{"formula": "GaAl₅As₆", "sg": "Pmm2", "xc": "HSE06@PBE", "computed minimum direct energy gap [eV]": 2.139}
{"formula": "Sc₂Te₃", "sg": "C2/c", "case": "+2% biaxial strain in the (001) plane", "xc": "DFT-PBEsol", "strain perpendicular to the (001) plane [%]": -1.295}
{"formula": "InAlO₃", "sg": "R3m", "xc": "AM05", "lowest zone-center optical phonon frequency (negative if imaginary) [cm-1]": 177.9}
{"formula": "HfPdTe₂S₂", "sg": "P2/m", "xc": "DFT (r2SCAN)", "average Hf-site bond length (6 nearest neighbors) [Å]": 2.770}
{"formula": "MoZrN₂", "sg": "Pnnm", "xc": "DFT-PBE", "average DOS within approximately ±0.2 eV of the Fermi level [states/eV per atom]": 0.468}
{"formula": "ordered TaW₀.₅Mo₁.₅C₃", "sg": "Cm", "xc": "DFT-PBE", "computed energy gap [eV]": 0.00}
{"formula": "ordered MoS₀.₂₅Se₀.₂₅Te₁.₅", "sg": "Pm", "xc": "rev-vdW-DF2", "computed minimum direct energy gap [eV]": 0.823}
{"formula": "ordered ZnS₀.₅Se₀.₅", "sg": "P3m1", "case": "+3% biaxial strain in the (11-20) plane, other dimensions held", "xc": "DFT (r2SCAN)", "remark": "doubtful", "energy difference ΔE with respect to the unstrained lattice [meV/atom]": 18.10}
{"formula": "Pt₃Pd₂Ni₂", "sg": "R3m", "xc": "DFT-PBE", "average DOS within approximately ±0.2 eV of the Fermi level [states/eV per atom]": 1.606, "spin polarisation in the vicinity of the Fermi level [%]": -46.33, "maximum atom-resolved spin moment [μB]": 0.896}
{"formula": "CeLaCo₂Si₂", "sg": "P4mm", "case": "+1% biaxial strain in the (001) plane", "xc": "DFT-PBEsol", "strain perpendicular to the (001) plane [%]": -1.144}
{"formula": "FeCo₆", "sg": "R3̄m", "case": "+1.5% biaxial strain in the (0001) plane", "xc": "DFT-PBEsol", "strain perpendicular to the (0001) plane [%]": -0.852}
{"formula": "NbMoS₄", "sg": "P6̄m2", "case": "+1% biaxial strain in the (0001) plane", "xc": "DFT (LDA)", "volume per atom [Å3/atom]": 17.8}
{"formula": "TiSe₂", "case": "2D slab", "xc": "DFT (LDA)", "ionization energy [eV]": 6.17}
{"formula": "MoNiSi2", "sg": "P21", "xc": "DFT-PBE", "remark": "doubtful: it includes the strain energy of another functional's geometry", "ΔEf [eV/atom]": -0.36}
{"formula": "orthorhombic SiSe₂", "case": "+1.5% biaxial strain in the (001) plane", "experimental value": "unstrained SiSe2 (phase not stated): band gap 2.4 eV", "xc": "GW (G0W0 from PBE)", "computed energy gap [eV]": 3.30}
{"formula": "PrAu₂Al₂", "sg": "P4/nmm", "case": "+1.5% biaxial strain in the (110) plane", "xc": "SevenNet-l3i5 (machine-learned potential)", "energy difference ΔE with respect to the unstrained lattice [meV/atom]": 2.700, "direction-averaged in-plane stress σip (positive for tension) [GPa]": 1.397}